Calculated properties

We ran r2SCAN on WMo2Mn5B2 (P4/mbm) and found that its local magnetic moment on Mo is -0.06 Bohr magnetons and its local magnetic moment on B is -0.03 Bohr magnetons.

We ran r2SCAN on CoPd2Au (R-3m) and found that its local magnetic moment on Co is 2.27 Bohr magnetons and its local magnetic moment on Pd is 0.24 Bohr magnetons.

When C13H11Cl2CuN3OS (P-1) is calculated with r2SCAN+rVV10, the local magnetic moment on Cu is 0.54 Bohr magnetons and the local magnetic moment on S is 0.06 Bohr magnetons.

We ran r2SCAN on Sc$_{2}$FeZn$_{3}$ (R$\bar{3}$m, no. 166) and found that its local magnetic moment on Sc is -0.20 Bohr magnetons and its local magnetic moment on Fe is 2.76 Bohr magnetons.